Calculated properties

Q: What does r²SCAN give for KMg3Al8 [P3m1]?
A: The net magnetic moment μ is 0.00 μ_B/atom.

Q: What does an optimally tuned hybrid (PBE-based) give for chalcopyrite AgGaS$_{2}$?
A: The SR exact-exchange weight from optimal tuning is 27.4 % and the ⟨r²⟩ − ⟨r⟩² of the Wannier function used for tuning is 2.10 Å².

Task: estimate the r2SCAN+rVV10 result for Sr3Lu4O9 [R3].
Answer: volumetric mass density 7.57 g/cm^3, ΔE vs. competing phases 64 meV atom⁻¹ and cohesive energy per atom 6.67 eV atom⁻¹

Q: What does r2SCAN+rVV10 give for Ba2H2S [P-3m1]?
A: The volumetric mass density is 4.01 g/cm^3, the ΔE vs. competing phases is 32 meV atom⁻¹ and the cohesive energy per atom is 3.78 eV atom⁻¹.

Task: estimate the RPBE result for the Zn$_{2}$VO$_{4}$ (110) surface [Imma, orthorhombic].
Answer: nitrogen adsorption energy calculated with the RPBE functional 2.55 eV

Q: What does r2SCAN+rVV10 give for Cr$_{7}$(PO$_{4}$)$_{6}$ [P-1, triclinic]?
A: The computed band gap is 0.32 eV.

Task: estimate the r²SCAN result for the TiCrC$_{2}$ (11-20) surface [R-3m, rhombohedral].
Answer: ΔE$_{ads}$ of undissociated H$_{2}$ at the r²SCAN level -0.41 eV

Q: What does HSE06 give for CuHg$_{2}$GaTe$_{4}$ [I-4, tetragonal]?
A: The computed smallest valence-to-conduction band separation at the same k-point is 0.55 eV and the computed E$_{g}$ (with SOC) is 0.28 eV.